[DFT (r2SCAN)] chalcopyrite CuBS2: electronic permittivity by r2SCAN = 7.78
[r2SCAN+rVV10] Na2W2O7 (Cmc21): energy of formation = -2.35 eV/atom; vs experiment: Na2W2O7 (Cmce): formation enthalpy -2485 kJ/mol
[r2SCAN+rVV10] NiCr2S4 (C2/m, monoclinic): density-of-states mass of the electrons = 1.07 mₑ, electron mass in the lightest direction = 0.44 mₑ, electron mass in the heaviest direction = 2.02 mₑ, electrons' distance to the next band at their edge = 1.19 eV, density-of-states mass of the holes = 1.45 mₑ, hole mass in the lightest direction = 0.27 mₑ
[DFT (r2SCAN)] Ba3Ti3O6(BO3)2 (P31m, trigonal): hydrostatic piezoelectric coefficient = 25.3 pC/N, least principal strain coefficient in a field along the polar axis = -11.0 pC/N, largest piezoelectric shear coefficient = 48.0 pC/N, largest coupling of a shear thickness vibration = 28.4 %